First-principles data

beta-Ga2O3 [C2/m], Mg on Ga's site next to Zn on Ga's site, charge 0, spin 1, on the Ga site with 4 O at a mean 1.84 Å and the Ga site with 6 O at a mean 2.00 Å, about C1 symmetry, nucleus: O with 1 Ga at 1.89 Å, 1 Zn at 1.98 Å and 1 Mg at 2.07 Å, with the most spin; HSE06 (remark: the ground state is unsure); integrated p spin density inside the atomic PAW sphere: 0.651 electrons
m-HfO2, Hf-site Mg next to Hf-site Si, charge -1, spin 1/2, about C1 symmetry, nucleus: O with 1 Si at 1.72 Å and 1 Hf at 2.20 Å, with the most spin; HSE06 (remark: this charge is never the stable one); integrated p spin density inside the atomic PAW sphere: 0.456 electrons
alpha-quartz SiO2, O-site S next to a Cu interstitial defect, charge 0, spin 1/2, about C1 symmetry, nucleus: O with 2 Si at 1.61 to 1.63 Å, 3.4 Å from the atom with the most spin; HSE06 (remark: this charge is never the stable one); integrated p spin density inside the atomic PAW sphere: 0.011 electrons
2H-AlN, Al-site Be next to Al-site Mg, charge -1, spin 1/2, about Cs symmetry, nucleus: N with 1 Be at 1.85 Å and 3 Al at 1.87 to 1.88 Å, 2.77 Å from the atom with the most spin; HSE06; integrated p spin density inside the atomic PAW sphere: 0.089 electrons
HfZrO4 [Pc], Hf-site Ta next to a H interstitial defect, polar orthorhombic phase, Hf and Zr in alternate (001) planes, charge +1, spin 1/2, about C1 symmetry, nucleus: O with 1 Ta at 2.05 Å, 1 Zr at 2.15 Å, 1 Hf at 2.17 Å and 1 H at 2.18 Å, 2.05 Å from the atom with the most spin; HSE06 (remark: this charge is never the stable one); integrated p spin density inside the atomic PAW sphere: 0.004 electrons
monoclinic ZrO2, Zr-site Hf next to an O interstitial, charge +1, spin 1/2, about C1 symmetry, nucleus: O with 3 Zr at 2.07 to 2.15 Å and 1 O at 2.23 Å, 2.23 Å from the atom with the most spin; HSE06 (remark: this charge is never the stable one); integrated p spin density inside the atomic PAW sphere: 0.156 electrons